We ran RPBE//rev-vdW-DF2 on the reaction WF6* + Zn* → WF5* + ZnF* on W(110) (remark: this method puts whole depositions too far uphill; an adsorbed state has a lower form, perhaps behind a barrier) and found that its reaction energy at infinite separation of the adsorbed species is -1.29 eV.
When the ligand transfer F* + BCl3 → Cl* + BFCl2, which hands Cl to a top In atom (originally bonded to 6 F; already with 2 Cl in place of as many F) on InF3(01-12) (1.17 nm² cell) is calculated with HSE06-D3(BJ)//r2SCAN+rVV10 (remark: not checked against measurements; a state may be metastable), the energy of reaction from isolated reactants to desorbed products, with the surface in its most stable structure found is -0.57 eV.
We ran ωB97M-V//r2SCAN+rVV10 on the reaction OH* + H* → O* + H2(g) (elimination from an adsorbed fragment; the group's H leaves with the other site's H, and its O atom bonds to that site) at two neighbouring top atoms (Al-OH and Al-H) on otherwise H-terminated AlN(0001) (H-covered to 0.75 monolayer, 1.00 nm² periodic surface cell) (remark: not checked against measurements; the initial surface has a lower form; the surface rearranged as it relaxed) and found that its reaction energy with products at infinite separation is 0.22 eV and its reaction energy with products still adsorbed is 0.04 eV.
When the reaction Ti-O + HF → Ti-F + H-O of one molecule with one Ti-O bond in amorphous SrTiO3 (lowest found in a search over such bonds) is calculated with PBE0-D3(BJ) on r2SCAN+rVV10 geometries (remark: the same calculation in r2SCAN+rVV10 missed its lab check on reaction energies; a learned potential made the glass; the search is unsure in glasses with a metal; the attacked bond doesn't fully break), the product-state energy with the free molecule plus empty glass as the zero of energy (negative = more stable) is -2.16 eV.
We ran RPBE//rev-vdW-DF2 on CCHCHCHCO(a) → CCHCHCHC(a) + O(a) on the Rh(100) facet (remark: not checked against measurements) and found that its reaction energy at infinite separation of the adsorbed species is 0.01 eV.
We ran rev-vdW-DF2 on the reaction ZrCpCl3* + H* → ZrCl3* + CpH* on Si-terminated ZrSi2(021) (axes c < a < b) (remark: this method puts whole depositions too far uphill) and found that its reaction energy at infinite separation of the adsorbed species is 0.08 eV.
When the reaction Si-C + HBr → Si-Br + H-C of one molecule with one Si-C bond in H-containing amorphous SiOCN (11 at.% H, simulated as Si40O40N18C10H14) (attack at the Si of one SiO1C3 unit, 1.84 Å bond taken as typical, leaving C attached to 2 H and 2 Si at 105°, 109° and 114° to this bond) is calculated with PBE0-D3(BJ) on r2SCAN+rVV10 geometries (remark: the same calculation in r2SCAN+rVV10 missed its lab check on reaction energies; the glass is a bond-switching model), the product-state energy with the free molecule plus empty glass as the zero of energy (negative = more stable) is 0.70 eV.
When the loss of one H atom from adsorbed CHCHCHCHC to the Al/Ru-terminated RuAl(110) surface, leaving CCHCHCHC* and H* is calculated with RPBE//rev-vdW-DF2 (remark: not checked against measurements), the reaction energy at infinite separation of the adsorbed species is -0.60 eV.
We ran RPBE//r2SCAN+rVV10 on the etch step *OH + *OH → *O + H2O(g) (H2O forming from OH and a neighbouring OH; once the site has reacted with 2 HCl) on clean rutile TiO2(110) surface (1.15 nm² slab cell) (remark: not checked against measurements; sensitive to the slab's thickness; the initial surface may have a lower form) and found that its ΔE_rxn (to separated products) is 1.02 eV and its ΔE_rxn (to adsorbed products) is 0.27 eV.
We ran r2SCAN+rVV10 on the reaction CH3* + H* → CH4(g) (recombinative desorption) at two bonded surface atoms (Ga-CH3 and N-H) on GaN(10-10), otherwise clean, with a single In in the closest top site of the same kind not bonded to the site (in-plane supercell area 1.32 nm²) (remark: not checked against measurements) and found that its reaction energy with products at infinite separation is 1.65 eV, its reaction energy with products still adsorbed is 1.38 eV and its energy needed to release the adsorbed product into the gas phase is 0.26 eV.
When the reaction SiH4* + I* → SiH3* + HI* on Si-terminated NbSi2(10-12) precovered with 5.2 I per nm² (1.53 nm² cell) is calculated with r2SCAN+rVV10//rev-vdW-DF2 (remark: not checked against measurements; the layer rearranges into a higher form than its reference, and a lower one may exist; an adsorbed state may be short-lived), the reaction energy at infinite separation of the adsorbed species is 0.62 eV.
We ran rev-vdW-DF2 on Al(CH3)Cl* → AlCl* + CH3* on the Al/Cu-terminated η2-CuAl(001) surface, indexed with b < c < a (remark: this method puts whole depositions too far uphill) and found that its reaction energy at infinite separation of the adsorbed species is 0.07 eV.
When CCHCHCHCCHCHC(a) → CCHCHCCCHCHC(a) + H(a) on the Pt(111) facet is calculated with optB88-vdW//rev-vdW-DF2 (remark: not checked against measurements), the reaction energy at infinite separation of the adsorbed species is -0.03 eV.
When the reaction Mg-O-H* + AlMe3 → Mg-O-AlMe2* + CH4 (next cycle's ligand exchange; following O-H* + MgCp2 → O-Mg(C5H5)* + CpH and then O-Mg(C5H5)* + H2O → O-Mg(OH)* + CpH; the grafted Mg is bonded to two O and one OH of the surface) on OH-terminated α-cristobalite SiO2(101) with 4.9 OH nm⁻² as single silanols (A_cell = 1.63 nm²) is calculated with r2SCAN+rVV10 (remark: not checked against measurements; the reference surface relaxed to a lower form; the starting fragment isn't quite the equation's; the surface rearranged as it relaxed), the net energy change from isolated reactants to isolated products is -1.44 eV, the overall reaction energy at the most favourable site found (isolated reactants → isolated products) is -1.52 eV, the net energy change for adsorption plus surface reaction, starting from separated reactants and excluding product desorption is -1.64 eV and the energy change on desorption of the product molecule (adsorbed → gas) is 0.20 eV.
We ran r2SCAN+rVV10//rev-vdW-DF2 on HCO(a) → CO(a) + H(a) on the Ir(100) facet (remark: not checked against measurements) and found that its reaction energy at infinite separation of the adsorbed species is -0.95 eV.
We ran rev-vdW-DF2//r2SCAN+rVV10 on the etch step *TaOF + *F → TaOF2(g) (the Ta is an adatom, and takes F from the terrace) on Ta(110) with 3.3 F per nm² on its terrace (1.23 nm² cell) (remark: not checked against measurements; its electronic state is in doubt) and found that its ΔE_rxn (to adsorbed products) is 0.83 eV and its energy change to the adsorbed product in its lowest-energy binding mode found is 0.23 eV.
We ran RPBE//r2SCAN+rVV10 on the reaction F* + H* → HF(g) (recombinative desorption) at neighbouring atoms of two dimers in one row (Ge-F and Sn-H) on otherwise clean Ge(001)-2×1 (2.56 nm² cell) (remark: not checked against measurements) and found that its reaction energy with products at infinite separation is 0.48 eV, its reaction energy with products still adsorbed is 0.46 eV and its energy needed to release the adsorbed product into the gas phase is 0.01 eV.
We ran rev-vdW-DF2 on the reaction CH3CH* → CH3C* + H* on Al/Cu-terminated θ-CuAl2(101) (remark: not checked against measurements) and found that its reaction energy at infinite separation of the adsorbed species is 0.43 eV.
We ran r2SCAN+rVV10//rev-vdW-DF2 on the surface step Al(CH3)3Cl* + NiCl* → Al(CH3)2Cl* + Ni(CH3)Cl* on the aluminum-terminated (100) face of NiAl (remark: this method puts whole depositions too far uphill; a bond is so stretched that an adsorbate may be little more than its pieces) and found that its reaction energy at infinite separation of the adsorbed species is -0.68 eV.
We ran rev-vdW-DF2 on bond scission in CH3CNCH2* to give CH3CN* and CH2* on NiSi(010) with a mixed Ni–Si termination (axis convention b < a < c) (remark: not checked against measurements) and found that its reaction energy at infinite separation of the adsorbed species is -0.44 eV.
We ran r2SCAN+rVV10//rev-vdW-DF2 on the reaction SiI2OCH(CH3)2* → CH3CH(CH3)O* + SiI2* on Si/Ti-terminated Ti5Si3(0001) (remark: not checked against measurements; run without spin, with rev-vdW-DF2's change with spin added; the program warned about an electronic state) and found that its reaction energy at infinite separation of the adsorbed species is -1.16 eV.
We ran HSE06-D3(BJ)//r2SCAN+rVV10 on the etch step *HfF4 + *O + HF(g) + HF(g) → *HfF4-F + *O-H + HF(g) (HF splitting its H-F bond over HfF4 and O, with a second HF as the proton's relay) on fluorinated monoclinic HfO2(-111), with 18.3 F per nm² (at a site where one Hf atom starts bonded to O at 1.96, O at 1.98, O at 2.22, F at 2.01, F at 2.05, F at 2.14, F at 2.34 Å, 1.31 nm² cell) (remark: not checked against measurements; the product is barely a minimum; the surface is metastable, as it has a lower form) and found that its energy change from the separated reactants to the products as adsorbed, desorption not included is 0.23 eV.
When H transfer from adsorbed CH3CH2OH to the surface, leaving adsorbed CH3CH2O, on Ru(0001) already bearing 1.9 MeCp ligands per square nanometer (slab cell with a surface area of 1.59 nm²) is calculated with rev-vdW-DF2 (remark: not checked against measurements), the reaction energy at infinite separation of the adsorbed species is -0.79 eV.
We ran rev-vdW-DF2 on the reaction Hf(CH3O)(MeCp)2(NH)* → Hf(CH3O)(MeCp)2N* + H* on Hf/N-terminated HfN(100) (remark: this method puts whole depositions too far uphill) and found that its reaction energy at infinite separation of the adsorbed species is -0.13 eV.
When CH2CHCHCH2* → CH2CHCHCH* + H* on the Si-terminated (10-11) surface of hexagonal MoSi2 is calculated with rev-vdW-DF2 (remark: not checked against measurements), the reaction energy at infinite separation of the adsorbed species is -0.23 eV.
We ran rev-vdW-DF2//r2SCAN+rVV10 on the etch step (*N)Si(OH)3 + H2O(g) + NH3(g) → *NH + NH3(g) + Si(OH)4(g) (H2O breaking the last Si-N back bond, with NH3 as the proton's relay; once the site has reacted with 2 H2O) on β-phase Si3N4(0001) with mixed surface termination, 6.0 NH2 plus 6.0 NH per nm² (1.50 nm² slab cell) (remark: not checked against measurements) and found that its energy of reaction between the separated reactants and the separated products is -0.10 eV.
We ran RPBE//r2SCAN+rVV10 on the etch step (*Ge)(*GeF)2GeF + F(g) → (*GeF)2GeF2 + *Ge• (F• breaking the Ge-Ge back bond) on Ge(110) terminated with one F per outermost Ge atom (1.36 nm² slab cell) (remark: not checked against measurements) and found that its ΔE_rxn (separated reactants → product) is -2.87 eV.
When the reaction O-ZnCl* + H2O → O-Zn(OH)* + HCl (co-reactant's ligand exchange; following O-H* + ZnCl2 → O-ZnCl* + HCl; the grafted Zn is bonded to one O and one OH of the surface) on hydroxylated rutile SnO2 (110) surface with terminal and bridging OH densities of 4.7 and 4.7 nm⁻² respectively (in-plane supercell area 1.29 nm²) is calculated with r2SCAN+rVV10 (remark: not checked against measurements; other bonds change too; sensitive to the slab's thickness), the E(separated products) − E(separated reactants) is 0.78 eV.
We ran rev-vdW-DF2 on the reaction Ta(CH3)2(NH3)Cl2* → Ta(CH3)2(NH2)Cl2* + H* on N-terminated ε-TaN(10-11) (remark: this method puts whole depositions too far uphill; a bond is so stretched that an adsorbate may be little more than its pieces) and found that its reaction energy at infinite separation of the adsorbed species is -1.37 eV.
We ran optB88-vdW//rev-vdW-DF2 on the reaction HCHO* → HCO* + H* on Mo(110) precovered with 6.2 Br per nm² (1.12 nm² cell) (remark: not checked against measurements) and found that its reaction energy at infinite separation of the adsorbed species is -0.61 eV.
We ran RPBE//rev-vdW-DF2 on the reaction H2* → 2 H* on Al-terminated Al3Ta(110) precovered with 21.5 H per nm² (slab cell with a surface area of 1.4 nm²) (remark: not checked against measurements; the layer rearranges into a higher form than its reference, and a lower one may exist; the layer is metastable; the products may have a lower form, or attract) and found that its reaction energy at infinite separation of the adsorbed species is 0.80 eV.
When Cl loss from SiH3Cl* to give SiH3* and Cl* on the Si-terminated (111) facet of NiSi2 already carrying 15.6 Ni adatoms per nm² (slab cell with a surface area of 1.15 nm²) is calculated with optB88-vdW//rev-vdW-DF2 (remark: not checked against measurements), the reaction energy at infinite separation of the adsorbed species is -0.07 eV.